the oxygen vacancy (V_O) close to the interface of indium-terminated InP(001) with Al2O3 (0.1 Å into the amorphous Al2O3 from interface 1, the upper cation-terminated (001) face of InP against Al2O3, at a site bonded to 1 Al + 2 In) was studied in HSE06 (remark: one site in one model; shallow levels aren't counted; includes a wider rearrangement of the stack; a lower structure may be missing), where its equilibrium trap charge state with the Fermi level at E_v of InP equals 2 e and its thermodynamically stable charge state at E_F = E_CBM in InP equals 0.00 e.